| compound | system | theory | electron affinity [eV] |
|---|---|---|---|
| molybdenum(IV) sulfide | 2D slab, strained +4% along both in-plane axes | hybrid DFT (HSE06) | 4.72 |